outward diffusion of N at the Ni/Si-terminated NiSi(010) surface, axes b < a < c, the most weakly bound atom of an adsorbed layer of 5.2 N atoms/nm² (3 per cell), with the others left on the surface, from its most stable site 2.15 to 4.3 Å deep to that up to 2.15 Å deep by r2SCAN+rVV10 on rescaled rev-vdW-DF2 geometries (remark: not checked against measurements; not the effective barrier, as the route passes a lower minimum that would trap the atom) -> E_TS − E_IS without zero-point energy 1.25 eV